Computed values

r2SCAN ΔSCF on r2SCAN+rVV10 geometries gives a C atom (in C12H9Co2O6; bonded to O and Co; C-O 1.23 Å, C-Co 1.66 Å) of reacted dicobalt hexacarbonyl tert-butylacetylene (split into C12H9Co2O6 (on N and Si) and H (on N)) on pristine β-Si3N4(0001) (at a coverage of 0.67/nm²) (remark: its lab check passed, but had no case like this; the surface is metastable, as it has a lower form; other products may be lower; less sure, as electrons probably drifted into a level that the hole pulls down) a core-level C 1s binding energy (from the vacuum level of the adsorbate-free surface, calibrated to one measured line) of 291.86 eV.
HSE06 on r2SCAN+rVV10 geometries predicts that monolayer GaInS3 in the α-In2Se3 structure with atomic sequence S–Ga–S–In–S from bottom to top (initialized polar with the tetrahedrally coordinated metal underneath the octahedrally coordinated one, then relaxed) (remark: not checked against measurements) has an out-of-plane 2D polarization (positive upward) of -15.99 pC/m and an electrostatic potential step (vacuum above minus below) of -1.806 V.
RPBE//rev-vdW-DF2 gives the reaction Rh(CH2CHCHCH2)Cp(g) + 47/6 O3(g) → Rh(s) + 9 CO2(g) + 11/2 H2O(g) (remark: this method missed its lab check, putting depositions too far uphill) an electronic reaction energy of -60.68 eV, a reaction free energy with each gas at 1 bar (200 °C) of -63.99 eV, a reaction free energy with each gas at 1 bar (300 °C) of -64.77 eV and a reaction free energy with each gas at 1 bar (400 °C) of -65.53 eV.
r2SCAN+rVV10 predicts that the band of the rock of SH2 bonded to Zn (mixed with the wag of SH2 bonded to Zn; the lower in wavenumber of 2 such; one mode per cell) at the reacting site after the step S-H* + HfCl4 → S-HfCl3* + HCl on zinc-blende ZnS(110), with one H2S for each top Zn, a third of them split into SH and H (1.2 nm² cell) (remark: not checked against measurements; the product may have lower forms) has an infrared intensity (per cell, field normal to the surface) of 0.0 km/mol.
r2SCAN+rVV10//rev-vdW-DF2 predicts that atomic Cl adsorbed on Al-terminated D023-ZrAl3(110) (remark: the same calculation in rev-vdW-DF2 missed its lab check) has an adsorption energy (negative if bound) of -4.18 eV and a formation energy (against HCl(g) and H2(g)) of -1.91 eV.
LAK ΔSCF on r2SCAN geometries gives an O atom (neighbours Ga at 1.86 Å (which has 5 O), Ga at 1.87 Å (4 O), Zn at 1.94 Å (3 O); 2.48 Å from the defect) at an O vacancy with one H 2.8 Å away (charge -1; as H on metal; the missing O was bonded to 2 Ga and 1 Zn; the metals nearest to the vacant site are Ga at 1.5 Å, Ga at 1.5 Å, Zn at 2.6 Å, Ga at 3.5 Å and Zn at 3.5 Å) in amorphous Ga-Zn-O with Ga:Zn = 2:1 (remark: not checked against measurements; a learned potential made the glass; metals trap two of the electrons; without the cell's charged background, about 0.2 eV higher per unit of positive charge) a core-level O 1s binding-energy shift (relative to its element's mean in the defect-free film) of -0.77 eV.
GGA-PBEsol gives the band of the O-H stretch of hydrogen-bonded OH bonded to Ge (the higher in wavenumber of 2 such; one mode per cell) at the reacting site before the step Ge-O-H* + Hf(NMe2)4 → Ge-O-Hf(NMe2)3* + HNMe2 (earlier: GeCl4 binds at O-H and loses Cl as HCl, then H2O replaces the grafted group's Cl with OH, releasing HCl (three times)) on α-cristobalite SiO2(101) with a single-silanol density of 4.9 nm⁻² (computational cell 1.6 nm² in area) (remark: not checked against measurements) an infrared intensity (per cell, field normal to the surface) of 36 km/mol.
ωB97X-D3(BJ) predicts that the gas-phase abstraction Sc(N(CH3)2)3 + CH3 → Sc(CH3NCH2)(N(CH3)2)2 + CH4 has a C-H distance (reacting bond in the first reactant) of 1.11 Å, a C-H Mayer bond order (reacting bond in the first reactant) of 0.95, a Hirshfeld charge on the Sc in the first reactant of 0.68 e and a Hirshfeld charge on the C at the reaction site in the first reactant of -0.07 e.
r2SCAN-D4//ωB97X-D3(BJ) predicts that the gas-phase dissociation AlMe2(NC4H8) → AlMe2 + NC4H8 (ligand: pyrrolidino) (remark: not checked against measurements) has a bond dissociation energy at 0 K of 3.72 eV.
r2SCAN+rVV10 gives polar orthorhombic (Pca21) HfO2 with La on 6.25% of the cation sites and H on 3.12% of the anion sites (fully relaxed, one Hf30La2O62H2 SQS, uniform switching through the tetragonal P4_2/nmc structure) (remark: the tetragonal structure is distorted) a mean travel of the anions relative to the cations of 0.545 Å and an effective charge of an anion over its travel of -1.87 e.
rev-vdW-DF2 predicts that Co(acac)2 adsorbed on Co/Si-terminated CoSi(100) precovered with 6.4 Cl per nm² (1.56 nm² cell, acac: acetylacetonate) (remark: this method missed its lab check on clean surfaces; it binds differently on the clean surface) has a change in adsorption energy from the clean surface (positive if weaker) of 1.57 eV.
RPBE at r2SCAN's lattice predicts that an As vacancy neighboring a H interstitial (V_{As}–H_{i}) in GaAs (q = +2, C3v) has a bond length H-Ga (at the defect, 64-site cell, one k-point) of 1.631 Å.
r2SCAN + T-matrix and Boltzmann transport predicts that a Ni interstitial (Ni_{i}) in zinc-blende AlP (zero net charge) (remark: this method missed its lab check; rough, as an atom is too loosely held to be harmonic) has a lattice thermal conductivity at 300 K (1e17 defects/cm³) of 105 W/(m K), a lattice thermal conductivity at 300 K (1e18 defects/cm³) of 103 W/(m K), a lattice thermal conductivity at 300 K (1e19 defects/cm³) of 95.2 W/(m K), a lattice thermal conductivity at 300 K (1e20 defects/cm³) of 63.2 W/(m K) and a lattice thermal conductivity at 300 K (1e21 defects/cm³) of 22.6 W/(m K).
HSE gives a C substitutional on O neighboring a Si substitutional on Zr (CO–SiZr) in monoclinic ZrO2 (global-minimum configuration found for each charge state) (remark: not checked against measurements) a relaxation volume (charge +2, Fermi level at the valence band top) of -1.8 Å³, a relaxation volume (charge +2, Fermi level at the conduction band bottom) of -2.9 Å³, a slope of the formation energy with tensile biaxial strain in the (001) plane (charge +2, Fermi level at the valence band top) of -19 meV/% and a slope of the formation energy with tensile strain under uniaxial stress along [100] (charge +2, Fermi level at the valence band top) of -47 meV/%.
r2SCAN+rVV10 on rev-vdW-DF2 geometries predicts that an ordered monolayer of the phosphonic acid C12H11O3P (R-PO(OH)2 → RPO3H* + ½ H2, R = biphenyl-4-yl) on bare (110)-oriented tantalum surface (coverage 3.72 molecules nm⁻², 2 per surface cell) (remark: not checked against measurements) has a reaction energy per molecule (from the uncoated surface and the gas, negative if favourable) of -3.89 eV and a work function of the uncoated surface of 5.01 eV.
r2SCAN+rVV10 predicts that the band of the O-H stretch of hydrogen-bonded OH bonded to two Hf (one mode per cell) at the reacting site before the step O-H* + RuCp2 → O-Ru(C5H5)* + CpH on OH-covered monoclinic HfO2(-111) (2.3 terminal OH nm⁻², 2.3 bridging OH nm⁻²) (computational cell 1.3 nm² in area) (remark: such values missed their lab check in r2SCAN+rVV10; rough for a hydrogen-bonded group) has an anharmonic wavenumber (Morse estimate) of 2834 cm-1.
r²SCAN predicts that Ni3Si in Pm-3m (Cu3Au-type (L1_2), tensile loading in the [111] direction, zero transverse and shear stresses) (remark: past the first instability in r2SCAN) has a volume change (at 10% tensile strain) of 6.1 %, a volume change (at 12.5% tensile strain) of 7.8 %, a volume change (at 15% tensile strain) of 9.6 %, a volume change (at 17.5% tensile strain) of 11.3 %, a volume change (at 20% tensile strain) of 13.2 % and a volume change (at 22.5% tensile strain) of 15.0 %.
r2SCAN+rVV10//rev-vdW-DF2 predicts that the reaction Mo(CH2CHCH2)Cp(CO)2* → MoCp(CO)2* + CH2CHCH2* on Mo(110) precovered with 11.4 O per nm² (slab area 1.75 × 10⁻¹⁴ cm² per cell) (remark: the same calculation in rev-vdW-DF2 missed its lab check on clean surfaces' barriers; the layer has a lower arrangement that the search missed; the layer rearranges into a higher form than its reference, and a lower one may exist; the clean surface's value is doubtful) has an energy of the transition state less that on the clean surface, both relative to the gas of 3.79 eV.
HISS gives an O substitutional on N neighboring a H interstitial (O_{N}–H_{i}) in AlN (μ_tot(q = +2) = 0 μB, μ_tot(q = +1) = 1 μB, q = +2 in a metastable atomic configuration) (remark: one charge is never the lowest (negative U); the pair isn't bound at some charges; from an extrapolated curve; such values missed their lab check) a relaxation energy (charge +1, from the geometry of charge +2) of 2.97 eV.
DD-r2SCAN predicts that a F substitutional on O neighboring a Ga vacancy (FO–VGa) in β-Ga2O3 in C2/m (Ga site with 4 O neighbours at a mean 1.84 Å and O site with 3 Ga neighbours at a mean 1.91 Å, magnetic moment 1 μ_B at q = -1 and 0 μ_B at q = -2, metastable configuration at q = -1) (remark: the host also self-traps holes; such barriers missed their lab check, and real ones can be far lower) has a Marcus capture barrier (hole capture at charge -2) of 0.16 eV.
LAK on r2SCAN geometries gives a Ga atom (bonded to 4 O; 3.76 Å from the defect) at interstitial H (charge +1; as a hydroxyl; nearest metals Zn at 2.3 Å, Zn at 2.4 Å, Zn at 2.4 Å, Ga at 2.6 Å and Zn at 3.1 Å) in amorphous Ga-Zn-O with Ga:Zn = 1:5 (remark: such values missed their lab check; a learned potential made the glass; includes a lasting rearrangement of the glass) a quadrupole coupling C_Q of ⁷¹Ga of 19.7 MHz.
HSE06 ΔSCF on r2SCAN geometries gives a Ga atom (neighbours O at 1.81, 1.83 and 1.83 Å; H at 1.62 Å; nearest metal Ga at 2.93 Å; 1.62 Å from the defect) at an O vacancy holding one H (charge +1; as H on metal; the missing O was bonded to 3 Ga; nearest metals Ga at 1.6 Å, Ga at 1.9 Å, Ga at 2.3 Å, Ga at 3.2 Å and Ga at 3.6 Å) in amorphous Ga-Zn-O with Ga:Zn = 5:1 (remark: not checked against measurements; a learned potential made the glass; includes a lasting rearrangement of the glass; without the cell's charged background, about 0.2 eV higher per unit of positive charge) a core-level Ga 2p binding-energy shift (relative to its element's mean in the defect-free film) of 0.08 eV.
r2SCAN on r2SCAN+rVV10 geometries predicts that a C atom (bonded to 3 H and Hf, and to 3 Ru of the surface) of intact adsorbed Hf(MeCp)2Me(OMe) on bare (0001)-oriented ruthenium surface (at a coverage of 0.63/nm²) (remark: partly dissociated, with a bond stretched by over 18%; at best metastable, as a reacted form is lower) has a Bader charge of C (ground state) of -0.40 e, a Bader charge of C (with the core hole, counting its charge) of -1.12 e and an adsorbate's gain of Bader electrons with the core hole (which overstates the charge transfer) of 0.77.
DD-PBE0 on HSE06 geometries gives a vanadium substitutional on La in hexagonal La2O3 in P-3m1 (charge 0, spin 1, about C3v symmetry, nucleus: O with 1 V at 1.91 Å and 3 La at 2.51 to 2.57 Å, 1.91 Å from the atom with the most spin, mean of 3 alike) an isotropic ¹⁷O hyperfine coupling a of 2.75 MHz, an axial ¹⁷O hyperfine coupling b (A∥ = a + 2b) of -3.52 MHz, a quadrupole coupling eQVzz/h of ¹⁷O of 1.23 MHz and a net spin on the atom (in its Voronoi cell) of 0.020 electrons.
CCSD(T)//ωB97X-D3(BJ) gives gaseous HiPr-fmd (name: N,N'-diisopropylformamidine) a vertical ionization energy of 8.28 eV and an adiabatic ionization energy of 7.96 eV.
r2SCAN-D4/SMD//B3LYP-D4 predicts that HF2⁻-mediated Si–Si scission of SiF3-Si(SiH3)(GeH3)2 (a cluster representing SiGe) in aqueous medium (3 additional explicit H₂O, etchant at 1 mol L⁻¹, associative reaction path) (remark: this method missed its lab check) has a Gibbs energy of the fourth transition state relative to the separated reactants (Si-O forms and H transfer, 25 °C) of 9.0 kJ/mol, a Gibbs energy of the fourth intermediate relative to the separated reactants (with the bond broken and a new group on the center, 25 °C) of -1.1 kJ/mol, a Gibbs energy of the fifth transition state relative to the separated reactants (2 H transfers, 25 °C) of 4.8 kJ/mol and a Gibbs energy of the product complex relative to the separated reactants (25 °C) of -134.9 kJ/mol.
TASK on r2SCAN geometries predicts that α-Ga2O3 (R-3c) with Ti on 3.12% of the Ga sites (1.3×10²¹ cm⁻³) (periodic array of neutral dopants, at the undoped r2SCAN lattice, site symmetry 1, no spin-orbit coupling) (remark: not checked against measurements; another form is close in energy, and other methods may prefer it) has a mean energy of the lowest minority-spin Ti d level in the conduction band (above the valence band edge) of 6.22 eV, a bottom of the lowest minority-spin Ti d level in the conduction band (above the valence band edge) of 6.11 eV, a top of the lowest minority-spin Ti d level in the conduction band (above the valence band edge) of 6.33 eV, a filling of the lowest minority-spin Ti d level in the conduction band of 0.0 % and a share on Ti of the lowest minority-spin Ti d level in the conduction band of 80 %.
harmonic transition-state theory on optB88-vdW//rev-vdW-DF2 predicts that *CHCHCCHCO → *CHCHCCHC + *O over Ir(100) (remark: the same calculation in rev-vdW-DF2 missed its lab check on barriers) has a log10 of the forward rate constant in s⁻¹ (200 °C) of 0.8, a log10 of the forward rate constant in s⁻¹ (300 °C) of 2.8, a log10 of the forward rate constant in s⁻¹ (400 °C) of 4.2 and a log10 of the backward rate constant in s⁻¹ (300 °C, per site at unit coverages) of 4.7.
r2SCAN+rVV10 predicts that 2D Sn2SeTe (SnS prototype), top Sn+Se, bottom Sn+Te (relaxed from a polar initial structure) (remark: not checked against measurements) has a shortest Sn-Se distance (Sn with 5 neighbors) of 2.69 Å, a longest Sn-Se distance (Sn with 5 neighbors) of 3.54 Å, a shortest Sn-Te distance (Sn with 5 neighbors) of 2.91 Å and a longest Sn-Te distance (Sn with 5 neighbors) of 3.33 Å.
r2SCAN+rVV10 gives InP(110) slab, initially bare, with O surface coverage of 24.5 atoms per square nanometre (periodic surface cell, 1.47 nm² in area) (remark: a rebuilt layer, which a real surface needn't reach; this method missed its lab check on level shifts) a highest occupied level of the slab's upper half (relative to vacuum) of -7.24 eV and a lowest unoccupied level of the slab's upper half (relative to vacuum) of -5.65 eV.
G0W0@ωB97X-D3(BJ)//ωB97X-D3(BJ) predicts that gaseous GeCl3(NMe2) (name: trichloro(dimethylamino)germane) has a binding energy of occupied level 1 (counted from the highest, with levels of like energy grouped) of 9.5 eV, a binding energy of occupied level 2 (counted from the highest, with levels of like energy grouped) of 11.9 eV, a binding energy of occupied level 3 (counted from the highest, with levels of like energy grouped) of 12.0 eV, a binding energy of occupied level 4 (counted from the highest, with levels of like energy grouped) of 12.2 eV, a binding energy of occupied level 5 (counted from the highest, with levels of like energy grouped) of 12.5 eV and a binding energy of occupied level 6 (counted from the highest, with levels of like energy grouped) of 13.4 eV.
r²SCAN gives dissolved Na in W in Pm-3n (remark: this method missed its lab check on differences between solutes) an equilibrium activation energy of diffusion by vacancies, from its most stable site of 6.18 eV.